DFT results

Task: estimate the r2SCAN + SOC result for holes in Li4P4O8N4H4·4H2O in P-1 (remark: The holes are so heavy that they may hop rather than move in bands, which the calculation assumes).
Answer: thermoelectric power (TEP) at 300 K with doping of 1e+18 per cubic centimetre 749 μV/K, thermoelectric power (TEP) at 300 K with doping of 1e+19 per cubic centimetre 550 μV/K, thermoelectric power (TEP) at 300 K with doping of 1e+20 per cubic centimetre 350 μV/K and thermoelectric power (TEP) at 300 K with doping of 1e+21 per cubic centimetre 139 μV/K

Task: estimate the HSE06 + SOC result for p-type conduction in wurtzite-derived TiZnN₂.
Answer: thermoelectric power (TEP) at 300 K with doping of 1e+18 per cubic centimetre 688 μV/K, thermoelectric power (TEP) at 300 K with doping of 1e+19 per cubic centimetre 489 μV/K, thermoelectric power (TEP) at 300 K with doping of 1e+20 per cubic centimetre 293 μV/K and thermoelectric power (TEP) at 300 K with doping of 1e+21 per cubic centimetre 118 μV/K

Q: What does HSE06 + SOC give for electrons in LaSF in P4/nmm?
A: The thermoelectric power (TEP) at 300 K with doping of 1e+18 per cubic centimetre is -395 μV/K, the thermoelectric power (TEP) at 300 K with doping of 1e+19 per cubic centimetre is -205 μV/K and the thermoelectric power (TEP) at 300 K with doping of 1e+20 per cubic centimetre is -64 μV/K.

Q: What does HSE06 + SOC give for holes in ZrPN3 in C2/c?
A: The thermoelectric power (TEP) at 300 K with doping of 1e+18 per cubic centimetre is 558 μV/K, the thermoelectric power (TEP) at 300 K with doping of 1e+19 per cubic centimetre is 361 μV/K, the thermoelectric power (TEP) at 300 K with doping of 1e+20 per cubic centimetre is 178 μV/K and the thermoelectric power (TEP) at 300 K with doping of 1e+21 per cubic centimetre is 51 μV/K.

Task: estimate the r2SCAN + SOC result for holes in delafossite CuTaN2 in R-3m (remark: The undoped crystal's own electrons and holes change the coefficient by 10 μV/K or more up to 10¹⁸ per cm³ at 600 K and up to 10¹⁹ at 900 K, and the second set's often at heavier doping and lower temperature too. Those values hang on the gap, and on giving electrons and holes the same relaxation time. r2SCAN usually makes a gap too narrow. HSE06 gives these bands a gap of 1.45 eV).
Answer: thermoelectric power (TEP) at 300 K with doping of 1e+18 per cubic centimetre 366 μV/K, thermoelectric power (TEP) at 300 K with doping of 1e+19 per cubic centimetre 182 μV/K, thermoelectric power (TEP) at 300 K with doping of 1e+20 per cubic centimetre 84 μV/K and thermoelectric power (TEP) at 300 K with doping of 1e+21 per cubic centimetre 85 μV/K

Q: What does r2SCAN + SOC give for p-type conduction in BiTm in Fm3̄m, no. 225 (remark: The undoped crystal's own electrons and holes change the coefficient by 10 μV/K or more up to 10²¹ per cm³ at 300 K, up to 10²¹ at 600 K and up to 10²¹ at 900 K, and the second set's often at heavier doping and lower temperature too. Those values, of which some even have their sign reversed, hang on the overlap, and on giving electrons and holes the same relaxation time. r2SCAN can close a real gap. In the DFT code and without spin-orbit coupling, HSE06 gives these bands no gap)?
A: The thermoelectric power (TEP) at 300 K with doping of 1e+18 per cubic centimetre is -6 μV/K, the thermoelectric power (TEP) at 300 K with doping of 1e+19 per cubic centimetre is -6 μV/K, the thermoelectric power (TEP) at 300 K with doping of 1e+20 per cubic centimetre is -6 μV/K and the thermoelectric power (TEP) at 300 K with doping of 1e+21 per cubic centimetre is -1 μV/K.

Q: What does HSE06 + SOC give for electron carriers in AlGaMgS₄ in I4̄, no. 82?
A: The thermoelectric power (TEP) at 300 K with doping of 1e+18 per cubic centimetre is -344 μV/K, the thermoelectric power (TEP) at 300 K with doping of 1e+19 per cubic centimetre is -161 μV/K, the thermoelectric power (TEP) at 300 K with doping of 1e+20 per cubic centimetre is -49 μV/K and the thermoelectric power (TEP) at 300 K with doping of 1e+21 per cubic centimetre is -50 μV/K.

Task: estimate the HSE06 + SOC result for electron carriers in Cr₂BaK₂O₈ in R3̄m, no. 166.
Answer: thermoelectric power (TEP) at 300 K with doping of 1e+18 per cubic centimetre -727 μV/K, thermoelectric power (TEP) at 300 K with doping of 1e+19 per cubic centimetre -529 μV/K, thermoelectric power (TEP) at 300 K with doping of 1e+20 per cubic centimetre -332 μV/K and thermoelectric power (TEP) at 300 K with doping of 1e+21 per cubic centimetre -146 μV/K